Calculated properties

Ti₂C (Fd3̄m) / r2SCAN / formation energy per atom: -0.75 eV/atom
Cs2Mg2W3O12 (P213) / r2SCAN / formation energy per atom: -2.56 eV/atom
defect chalcopyrite HgGa₂Se₄ / r²SCANh / formation energy per atom: -0.64 eV/atom
VFeCo₄Ga₂ (P4/mmm) / r2SCAN / formation energy per atom: -0.28 eV/atom
Bi₂In₄O₉ (Pbam) / r2SCAN / formation energy per atom: -1.59 eV/atom
Mg₂Pd (Fd3̄m) / revTPSS / formation energy per atom: -0.47 eV/atom
Pb3Cu6ZnFe2S12 (I-4) / r2SCAN / formation energy per atom: -0.43 eV/atom
antifluorite Na₂S / r²SCAN+rVV10 / formation energy per atom: -1.27 eV/atom [experiment: formation enthalpy = -89.8 kcal/mol (291 K)]